Simulation summary

We ran r2SCAN with HSE06 band edges on arsenic on the indium site in As1 In1 Li4 O6 in C2 (in the growth that favours it most) (remark: further charges may be stable) and found that its formation energy with Fermi level at valence band top (charge +1) is 0.01 eV.
When a substitutional niobium impurity at the molybdenum site in majindeite (Mg₂Mo₃O₈) (in the growth that favours it most) is calculated with r2SCAN with HSE06 band edges, the formation energy with Fermi level in mid gap is 1.05 eV.